First-principles data

## triclinic C12H4I4Se2S4 [P-1], at 2 GPa
r²SCAN+rVV10 results
cell parameter a: 7.049 angstrom
b-axis lattice constant: 8.113 angstrom
cell length c: 8.644 angstrom
D_calc: 3.757 g cm⁻³
average nearest-neighbor distance: 1.493 angstrom
smallest first-neighbour distance of sulfur: 1.708 angstrom

## PbNiBiF [P4/nmm], +0.75% uniaxial strain along [001]
HSE results
calculated VBM–CBM gap: 0.00 eV

## orthorhombic Br3 Cl1 V1 [Pmn21]
LDA results
net magnetization: 0.20 Bohr magnetons per atom

## tetragonal P1 Y2 [P4/nmm]
GGA-PBEsol results
density of electronic states g(E) within roughly 0.2 eV on either side of the Fermi level: 0.725 states/eV per atom
Hill-averaged shear modulus G_H: 53.79 GPa
Hill Young's modulus E_H: 131.6 GPa
stiffness matrix element C11: 136.6 GPa
stiffness matrix element C12: 48.28 GPa
stiffness matrix element C13: 38.91 GPa

## tetragonal dicobalt boride (Co2B) [I4/mcm], at 2.5 GPa
r²SCAN results
net magnetization: 0.88 Bohr magnetons per atom
lab value: Co2B (Al2Cu type, I4/mcm) at ambient pressure: saturation moment per atom 0.507 μB (bulk magnetic measurements)

## D1a WNi4, +2.4% uniaxial strain along [110]
r²SCAN+rVV10 results
density of electronic states g(E) within roughly 0.2 eV on either side of the Fermi level: 0.858 states/eV per atom

## MgSiCo2 [Fm-3m]
PET-OMat-S (machine-learned potential) results
Hill-averaged shear modulus G_H: 82.30 GPa
Hill Young's modulus E_H: 211.4 GPa
stiffness matrix element C11: 247.2 GPa
stiffness matrix element C12: 121.2 GPa
stiffness matrix element C44: 98.37 GPa
Poisson's ratio (Hill): 0.284

## B2 iron monoaluminide
GGA-PBEsol results
cell parameter a: 2.846 angstrom
D_calc: 5.968 g cm⁻³
average nearest-neighbor distance: 2.464 angstrom
smallest first-neighbour distance of aluminum: 2.464 angstrom
longest Al bond length in the first coordination shell: 2.464 angstrom
lab value: a = 2.89 Å (simple cubic), density 5.56 g/cm³

## trigonal Sb4 Se7 Si1 [P-3m1]
vdW-DF3-opt2 results
mean atomic volume: 25.9 A^3/atom

## NaBaTiBiO6 [F-43m], +1% biaxial strain in the (001) plane
SevenNet-0+D3(BJ) (machine-learned potential) results
energy relative to the unstrained structure: 2.335 meV/atom
average of the two in-plane principal stresses (tension taken as positive): 2.698 GPa

## Ga4NP3 [P3m1], +1% uniaxial strain along [1-100]
LDA results
energy relative to the unstrained structure: 0.638 meV/atom
stress along the uniaxial loading direction (positive for tension): 1.264 GPa

## tetragonal Al9 Ni1 Ru2 Ta4 [P4mm], -4.5% biaxial strain in the (001) plane
r²SCAN results
density of electronic states g(E) within roughly 0.4 eV on either side of the Fermi level: 0.560 states/eV per atom
energy relative to the unstrained structure: 40.81 meV/atom
average of the two in-plane principal stresses (tension taken as positive): -10.66 GPa

## orthorhombic bismuth sulfide, +3% biaxial strain in the (100) plane, other dimensions held
r²SCAN+D3(BJ) results
average nearest-neighbor distance: 2.640 angstrom
smallest first-neighbour distance of sulfur: 2.581 angstrom
longest S bond length in the first coordination shell: 3.164 angstrom

## rhombohedral La2 O6 Pb1 Sr1 [R-3], on the lattice of CaLa2PbO6
HSE results
calculated VBM–CBM gap: 4.47 eV

## tetragonal Ba2 Mo2 N1 O5 [P4/mmm]
HSE results
density of electronic states g(E) within roughly 0.2 eV on either side of the Fermi level: 0.198 states/eV per atom

## triclinic Bi1 La1 Na2 S4 [P-1], -3% uniaxial strain along [001]
vdW-DF-C09 results
calculated smallest direct gap: 2.636 eV